Simulation summary

When Ir3Si2 in P-3m1 is calculated with HSE06 (remark: doubtful: it includes the strain energy of another functional's geometry), the formation energy is -0.81 eV/atom.

We ran PBEsol on Zr3Fe in Cmcm and found that its formation energy is -0.16 eV/atom.

We ran HSE06 on Y5InTe4 in I4/m (remark: doubtful: it includes the strain energy of another functional's geometry) and found that its formation energy is -1.39 eV/atom.

We ran BEEF-vdW on HfTi2C3 in I4/mmm (remark: doubtful: it includes the strain energy of another functional's geometry) and found that its formation energy is -0.87 eV/atom.